Computed values

Crystal, Symmetry, System, Functional, Remark, Result
Ca6GeO8, Fm-3m, "neutral interstitial lithium atom, cell size N_atoms = 30", rMS-RPBEl, -, net μ_spin per cell 0.966 μB; max. atomic spin moment ms 0.294 μB
zinc blende cadmium sulfide, -, "carbon atom occupying a sulfur lattice site, sublattice concentration 1/16", DFT (LDA), -, net μ_spin per cell 2 μB; max. atomic spin moment ms 1.013 μB
ordered Ga0.4Al0.6P0.5Sb0.5, P1, "neutral antimony vacancy (site 3 of 5), cell size N_atoms = 40", DFT-PBEsol, doubtful, net μ_spin per cell 0.110 μB; max. atomic spin moment ms 0.016 μB
HMnOCl, Cmc21, "neutral antisite manganese on the chlorine sublattice, cell size N_atoms = 32", DFT (LDA), -, net μ_spin per cell 4 μB; max. atomic spin moment ms 4.798 μB
hexagonal molybdenum disilicide, -, "manganese atom occupying a molybdenum lattice site, sublattice concentration 1/9", SCAN+rVV10, -, net μ_spin per cell 1 μB; max. atomic spin moment ms 1.908 μB
NiMnS4, -, "phosphorus atom occupying a sulfur lattice site (next to 1 Mn and 2 Ni) in a sheet, sublattice concentration 1/24", DFT-r2SCAN, -, net μ_spin per cell 18.9 μB; max. atomic spin moment ms 3.073 μB
Cu3CaO4, Cmmm, "barium atom occupying a calcium lattice site, sublattice concentration 1/4", DFT-r2SCAN, -, net μ_spin per cell 4 μB; max. atomic spin moment ms 0.575 μB
MnNaRb2O4, P21/m, "ruthenium atom occupying a manganese lattice site, sublattice concentration 1/4", DFT-PBEsol, -, net μ_spin per cell 7 μB; max. atomic spin moment ms 1.447 μB
α-PbO2-type SnO2, Pbcn, "Y substituting for Sn, 1 in 8", r²SCAN+D3(BJ), -, net μ_spin per cell 1 μB; max. atomic spin moment ms 0.180 μB
8H-silicon carbide, -, "iridium atom occupying a silicon lattice site (site 3 of 4), Ir doping level: 12.5%", mBEEF, doubtful, net μ_spin per cell 0.100 μB; max. atomic spin moment ms 0.077 μB
BaMnO3, R3m, "neutral Mn vacancy (site 3 of 3), 30-atom cell", optPBE-vdW, -, net μ_spin per cell 5 μB; max. atomic spin moment ms 2.487 μB
ZrMo2O8 (zirconium molybdate), P-3m1, "zinc atom occupying a molybdenum lattice site, Zn doping level: 25%", r²SCAN+rVV10, -, net μ_spin per cell 4 μB; max. atomic spin moment ms 1.478 μB
Engel's salt (KMgH9C2O10), -, "neutral interstitial lithium atom, cell size N_atoms = 46", GAM, -, net μ_spin per cell 1 μB; max. atomic spin moment ms 0.335 μB
BaMnPtO6, P312, "neutral Ba vacancy, 54-atom cell", DFT-PBEsol, "doubtful: the moment doesn't fit the electron count, so bands are partly filled on this k-mesh", net μ_spin per cell 4.746 μB; max. atomic spin moment ms 1.448 μB
MnMoWV, F-43m, "titanium atom occupying a vanadium lattice site, sublattice concentration 1/8", DFT-r2SCAN, "doubtful: the moment doesn't fit the electron count, so bands are partly filled on this k-mesh", net μ_spin per cell 4.346 μB; max. atomic spin moment ms 2.475 μB
TeO3, R-3c, "Hf substituting for Te, 1 in 8", r²SCAN+D3(BJ)-ATM, -, net μ_spin per cell 2 μB; max. atomic spin moment ms 0.160 μB
stannite HgCu2GeS4, I-42m, "cobalt atom occupying a mercury lattice site, sublattice concentration 1/4", DFT-r2SCAN, -, net μ_spin per cell 3 μB; max. atomic spin moment ms 2.369 μB
ordered Sn0.5Ge0.5Se0.5Te0.5, R3m, "neutral antisite tellurium on the tin sublattice, cell size N_atoms = 28", DFT-r2SCAN, doubtful, net μ_spin per cell 2 μB; max. atomic spin moment ms 0.603 μB
α-zinc orthovanadate, -, "platinum atom occupying a vanadium lattice site, sublattice concentration 1/4", SCAN+rVV10, -, net μ_spin per cell 1 μB; max. atomic spin moment ms 0.444 μB
VNbO5, Pnma, "aluminum atom occupying a vanadium lattice site, sublattice concentration 1/4", r²SCAN+rVV10, -, net μ_spin per cell 2 μB; max. atomic spin moment ms 0.285 μB
CdCs3H5, I4/mcm, "neutral hydrogen vacancy (6-fold site), cell size N_atoms = 36", DFT-r2SCAN, -, net μ_spin per cell 1 μB; max. atomic spin moment ms 0.027 μB
MgSe2, Pnnm, "neutral magnesium vacancy, cell size N_atoms = 24", EV93, "doubtful: the moment doesn't fit the electron count, so bands are partly filled on this k-mesh", net μ_spin per cell 0.617 μB; max. atomic spin moment ms 0.064 μB
CuAuK4As2, C2/m, "strontium atom occupying a potassium lattice site, sublattice concentration 1/16", Hartree-Fock, "doubtful: the k-mesh, or the interpolation on it, may be too coarse", net μ_spin per cell 1 μB
Cs5F4Cl, C2/m, "neutral interstitial hydrogen atom, cell size N_atoms = 30", DFT (LDA), doubtful, net μ_spin per cell 0.000 μB; max. atomic spin moment ms 0.000 μB